Simulation summary

Calculations on an Ag interstitial defect (Ag_i) in α-GaN (charge +1, atom: Ag with 5 N at 2.06 to 2.55 Å and 5 Ga at 2.29 to 2.57 Å, part of the defect) with HSE06 ΔSCF on r²SCAN geometries (remark: such values missed their lab check, which had only other elements) yield an Ag 3d XPS chemical shift vs. Ag on the Ga site (q = -2) of 3.51 eV.

Calculations on the reaction Rh(C2H4)2(acac)* → Rh(C2H4)2* + acac* on Rh(211) precovered with 5.6 Al per nm² (1.78 nm² cell, acac: acetylacetonate) with harmonic transition-state theory on optB88-vdW//rev-vdW-DF2 (remark: the same calculation in rev-vdW-DF2 missed its lab check on clean surfaces' barriers; may be too fast, as any rise to the separated fragments isn't counted) yield a base-10 logarithm of the reactive sticking coefficient at 300 °C of 0.0.

Calculations on Pb on Zn's site in zinc-blende ZnSe [F-43m] (net spin 0 μB at charge +2 and 1 μB at charge +1) with HISS (remark: such values missed their lab check) yield a vertical emission energy for radiative capture of an electron by the defect in charge state +2 of 1.71 eV, a vertical optical transition energy for electron ionization at q = +1 of 2.63 eV, a vertical emission energy for radiative hole capture at charge state +1 of 0.23 eV and a vertical photoionization energy for hole emission from charge state +2 of 1.15 eV.

Calculations on interstitial Sn in MgO [Fm-3m] (in the lowest form on its migration path) with r2SCAN (remark: not checked against measurements) yield a relaxation volume (charge state +2, electron reservoir at the VBM) of 39.1 Å^3 and an Ω_rel for q = +2 with E_F at the conduction-band minimum of 58.7 Å^3.

Calculations on the reaction Al(N(CH3)2)3* → Al(N(CH3)2)2* + N(CH3)2* on Al-terminated D023-ZrAl3(110) with harmonic transition-state theory on optB88-vdW//rev-vdW-DF2 (remark: the same calculation in rev-vdW-DF2 missed its lab check on barriers) yield a lg(k_fwd/s⁻¹) at 200 °C of 5.9, a lg(k_fwd/s⁻¹) at 300 °C of 7.0, a lg(k_fwd/s⁻¹) at 400 °C of 7.8, a log10 of the reverse rate coefficient in s⁻¹ per surface site at 300 °C, for unit coverages of the reacting species of 1.1 and a base-10 logarithm of the reactive sticking coefficient at 300 °C of 0.0.

With rev-vdW-DF2, we obtain for MoO2Br2 adsorbed on Si-terminated Mo3Si(110) with 8.9 × 10¹⁴ atoms/cm² of predeposited Si (1.35 nm² cell) (remark: this method missed its lab check on clean surfaces; it may split as it lands) an adsorption energy difference from the bare surface (positive if weaker) of 0.70 eV.

Calculations on a C atom (bonded to 1 C at 1.29 Å and 2 Si at 1.84 to 1.86 Å; bonded to the added C; 0.7 Å into the amorphous SiO2 from the interface) at interstitial C (charge +2; 1.6 Å into the amorphous SiO2 from the interface) in a stack of SiO2 on 4H-SiC(1-100) with PBEsol ΔSCF on HSE06 geometries (remark: atoms' shifts narrowly missed their lab check; one small model of the interface; includes a wider rearrangement of the stack; atoms move off their sites) yield a ΔE_B(C 1s) relative to the same atom in the defect-free system of 0.02 eV, a C 1s chemical shift due to initial-state effects, relative to the same atom in the defect-free system of -0.47 eV and a final-state contribution to the C 1s core-level shift relative to the same atom without the defect of 0.49 eV.

Calculations on a gain peak (mostly the rock of CH3 bonded to N; the 3rd highest in wavenumber of 3 such) in the infrared difference spectrum (after less before, reacting groups only, field normal to the surface, 20 cm-1 line width) of the step C-H* + Hf(NMe2)4 → C-Hf(NMe2)3* + HNMe2 on diamond C(111):H surface (one H per top-layer C) (0.9 nm² cell) with r²SCAN+rVV10 (remark: not checked against measurements; the product may have lower forms) yield an IR intensity gain per cell, expressed as a single line of equal peak height of 1.3 km/mol.

With PBEsol on HSE06 geometries, we obtain for the P-Y pair (P_Ge–Y_Ge) in α-quartz GeO2 [P3_121] (charge +1, spin 1/2, about C1 symmetry, nucleus: P with 4 O at 1.49 to 1.56 Å, part of the defect, 3.65 Å from the atom with the most spin) (remark: a lower, rearranged state exists) an integrated spin magnetization in the atom's Voronoi volume of 0.000 electrons.

With RPBE, we obtain for the Sn atom at the [1-210]-axis symmetric tilt grain boundary on the (20-21) plane of hcp Ru (one solute atom per 0.72 nm²) (remark: only its sign in r2SCAN was checked against measurements) a Rice-Wang change in work of separation per solute atom, solute at its most stable site on either fracture surface (negative if embrittling) of -1.60 eV.

Calculations on initially bare ZrN(100), after replacing 4.8 N per nm² by 3 Cl each (0.84 nm² cell) with rev-vdW-DF2//r²SCAN+rVV10 (remark: a rebuilt layer, which a real surface needn't reach) yield an electronic work function of 4.96 eV and a work-function difference, modified minus unmodified surface of 2.24 eV.

With r²SCAN+rVV10, we obtain for Br/Pd(111) with 1.3 Br atoms nm⁻² adsorbed on the originally clean surface (0.79 nm² cell) (remark: its electronic state is in doubt; r2SCAN+rVV10's magnetism here may be an artefact) an avg. Bader charge of Br(ads) (fcc hollow, bound to 3 Pd) of -0.28 e and an average Br-Pd bond length for added Br at an fcc hollow site bonded to 3 Pd of 2.551 Å.

With r²SCAN ΔSCF on r²SCAN+rVV10 geometries, we obtain for a surface O atom (bonded to O and 3 La; 1.4 Å below the adsorbate-free surface's top heavy atom) beside reacted F2 (split into 2 × F (on La)) on clean hexagonal La2O3(0001) (coverage 0.83 per nm²) (remark: its lab check passed, but had no case like this; the substrate's O line converged slowly; other products may be lower; a little less sure, as it converged slowly) an E_B(O 1s) − E_B(substrate O 1s) of 3.04 eV and a final-state component of the O 1s CLS (referenced to the substrate line) of 0.42 eV.

Calculations on a Ga atom (bonded to 5 O; to 4 O without the defect; 3.87 Å from the defect) at interstitial H (charge -1; as H on metal; nearest metals Zn at 1.6 Å, In at 2.0 Å, Zn at 2.4 Å, Zn at 2.6 Å and Zn at 3.2 Å) in amorphous InGaZnO_x (In/Ga/Zn molar ratio 5/1/6) with HSE06 on r²SCAN geometries (remark: such values missed their lab check; a learned potential made the glass; usually not the lowest form at this charge; includes a lasting rearrangement of the glass) yield a gallium-71 quadrupolar coupling C_Q of -16.2 MHz.

With HISS, we obtain for O interstitial (O_i) near the interface, o-HfO2(100) on a-SiO2 (5.6 Å into the orthorhombic HfO2 from interface 2, bonded to 3 Hf + 1 O at charge 0, bonded to 3 Hf at charge -2) (remark: one site in one model; the same calculation in HSE06 missed its lab check) an effective Hubbard correlation energy U of the defect at charge -1 of -1.26 eV.

Calculations on an O atom (bonded to 2 In and 2 Zn; 3.50 Å from the defect) at interstitial H (charge -1; as a hydroxyl; nearest metals In at 2.5 Å, Zn at 2.5 Å, Zn at 2.6 Å, Zn at 2.6 Å and Zn at 2.7 Å) in amorphous In-Zn mixed oxide with a molar In-to-Zn ratio of 1:3 with r2SCAN (remark: such values missed their lab check; a learned potential made the glass; it may ionize in a larger cell; metals trap two of the electrons, and in HSE06 such forms are almost never as stable as charge +1; includes a lasting rearrangement of the glass) yield a ¹⁷O QCC (C_Q) of -0.87 MHz and an EFG asymmetry parameter η of 0.25.